First-principles data

Compound  Symmetry  Case  Functional  Remark  Result  expt.
Sr4ScNbSe8  C2/m  -  PBE  -  length of lattice vector a 16.49 Å; b 5.104 Å; unit-cell edge length c 10.22 Å; D$_{calc}$ 4.542 g/cm³; average nearest-neighbor distance ⟨d$_{NN}$⟩ 2.735 Å; cell angle beta (conventional cell) 107.8 °  -
Bi2MnFeO6  R3  -3% biaxial strain in the (0001) plane  PBEsol  -  length of lattice vector a 5.327 Å; unit-cell edge length c 13.93 Å; D$_{calc}$ 9.089 g/cm³; average nearest-neighbor distance ⟨d$_{NN}$⟩ 2.005 Å; d$_{min}$(O–first shell) 1.899 Å; distance from O to its farthest first-shell neighbor 2.040 Å  -
orthorhombic AuPtAl$_{4}$  Cccm, No. 66  -  PBEsol  -  average volume per atom 17 Å3/atom  -
orthorhombic Ca$_{2}$Mn$_{2}$O$_{5}$  Pbam, No. 55  -  HSE06  not the ground state  largest on-site spin moment 3.202 Bohr magnetons  -
rhombohedral Fe$_{2}$CoPt  R3m, No. 160  -  EAM (force field)  -  lowest optical phonon frequency at Γ (imaginary shown as negative) 61.32 cm-1  -
CaZn3O4  Pm  -  PBE0@PBE  -  computed energy gap 3.6 eV  -
monoclinic Hf$_{2}$Zr$_{3}$MoN$_{6}$  Cm, No. 8  (100) plane strained biaxially by -1.5%  PET-OMat-S (machine-learned potential)  -  total energy per atom referenced to zero strain 7.830 meV atom⁻¹; mean in-plane normal stress in the tension-positive convention -7.378 GPa  -
InAl3Sb4  P-4m2  -  PET-MAD-S 1.6 (machine-learned potential)  -  bulk modulus 49 GPa  -
trigonal TaMo$_{3}$S$_{5}$Se$_{3}$  P3m1, No. 156  (0001) plane strained biaxially by +2%  rev-vdW-DF2  -  total energy per atom referenced to zero strain 10.58 meV atom⁻¹; mean in-plane normal stress in the tension-positive convention 4.434 GPa  -
rhombohedral Al$_{2}$O$_{3}$  R3m, No. 160  ε_[0001] = -1.2%, uniaxial  PBEsol  -  computed energy gap 4.2 eV  unstrained Al2O3 (α (sapphire), R-3c): band gap 8.8 eV
CuAlC2O6  R-3  -1.5% biaxial strain in the (0001) plane  PBEsol  -  strain along the (0001) plane normal 1.530 %  -
cubic TlBr  F$\bar{4}$3m, No. 216  -  HSE06@PBE  -  computed direct gap E$_{g}$,dir 3.840 eV  TlBr (CsCl structure, Pm-3m): smallest direct gap 3.02 eV (4.2 K, X6+ to X6-)
rhombohedral SiSn  R$\bar{3}$m, No. 166  -  PBE  -  elastic stiffness coefficient c$_{33}$ 116.5 GPa; elastic stiffness coefficient c$_{44}$ 31.57 GPa; isotropic Poisson ratio (VRH) 0.227; theoretical Vickers hardness (H$_{v}$, empirical model) 5.512 GPa; polycrystalline longitudinal elastic wave velocity v$_{l}$ 4.862 km s⁻¹; transverse acoustic velocity v$_{T}$ in polycrystalline form 2.888 km s⁻¹  -
monoclinic BaCdOSe  Pm, No. 6  -  HSE06  -  computed direct gap E$_{g}$,dir 1.203 eV  -
monoclinic SiGe  Cm, No. 8  -  HSE06  -  computed direct gap E$_{g}$,dir 1.232 eV  -
monoclinic Zn$_{8}$S$_{2}$Se$_{3}$Te$_{3}$  Pm, No. 6  (001) plane strained biaxially by -4.5%  CHGNet 0.3.0+D3(BJ) (machine-learned potential)  -  average volume per atom 23 Å3/atom  -